First-principles data

## Fe2IrCu [Cmmm, orthorhombic], Mössbauer hyperfine parameters of 193Ir
DFT-r2SCAN results
Ir quadrupole splitting: -1.56 mm/s
electric field gradient V_zz at Ir: -10.1 ×10²¹ V/m²
asymmetry parameter of the electric field gradient at Ir: 0.03

## TeSe2O6 [P21/c]
r2SCAN + SOC results
intrinsic Seebeck coefficient at 900 K with DOS scattering: -261 uV/K

## NbMnIrGa [F-43m, cubic], Mössbauer hyperfine parameters of 193Ir
DFT-r2SCAN results
Ir quadrupole splitting: 0.17 mm/s
electric field gradient V_zz at Ir: 1.13 ×10²¹ V/m²
asymmetry parameter of the electric field gradient at Ir: 0.00

## Fe2RhPd [P4/mmm, tetragonal]
r2SCAN + SOC results
magnetocrystalline anisotropy constant: -0.34 MJ/m³
magnetocrystalline anisotropy (MCA): -0.058 meV per magnetic atom

## Mn3Zr3S8 [R-3m, rhombohedral]
r2SCAN + SOC results
orbital moment of Zr for c-axis magnetisation: -0.007 μB
Zr orbital magnetic moment (spin quantization axis along a): -0.010 μB

## BaAuAl2Ge [I4mm, tetragonal]
DFT-r2SCAN results
absolute value of eQV_zz/h at the gold nucleus: 59.8 MHz
highest NQR transition frequency for Au: 29.9 MHz

## Ta2O3(TeO3)2 [P21/c], Te on Ta's site, site 4e at 0.37 0.0 0.6, in the growth that favours it most
r2SCAN with HSE06 band edges results
ΔE_f(q = +1) with the Fermi energy at the VBM: -1.92 eV
ΔE_f(q = 0) with the Fermi energy at the VBM: 1.38 eV
ΔE_f(q = -1) with the Fermi energy at the VBM: 3.61 eV

## CaIrIn4 [Pmma]
r2SCAN + SOC results
remark: The undoped crystal's own electrons and holes change the coefficient by 10 μV/K or more up to 10²¹ per cm³ at 300 K, up to 10²¹ at 600 K and up to 10²¹ at 900 K, and the second set's often at heavier doping and lower temperature too. Those values hang on the overlap, and on giving electrons and holes the same relaxation time. HSE06 gives these bands no gap
intrinsic Seebeck coefficient at room temperature with DOS scattering: -7 uV/K
intrinsic Seebeck coefficient at 600 K with DOS scattering: -15 uV/K